First-principles data

| Crystal | Space group | Method | Bulk modulus [GPa] |
|---|---|---|---|
| TaPt | Cmcm | DFT-PBEsol | 258 |
| Rb2NaInBr4 | P2/m | DFT-PBEsol | 17 |
| Al2 La1 Mg6 | P4/mmm | PET-OMat-S (machine-learned potential) | 43 |
| BaYLiAg | I4/mmm | SevenNet-l3i5 (machine-learned potential) | 24 |
| Cd2Al2O5 | R3m | MACE-MPA-0 (machine-learned potential) | 136 |
| Mo1 Te4 Ti1 | P-6m2 | DFT (LDA) | 46 |
| CaLaSe2 | P4/mmm | DFT (LDA) | 70 |
| Ga1 Rh1 Ti1 | P63/mmc | PET-OMAD-S (machine-learned potential) | 166 |
| As2 B5 P2 Sb1 | R3m | DFT-PBEsol | 141 |
| Co2Al2Ge | P-3m1 | DFT-HSE06 | 171 |
| H4 Rb2 Zn1 | I4/mmm | AM05 | 17 |
| ordered Mg2Sn0.5Si0.5O4 | F-43m | DFT-PBEsol | 158 |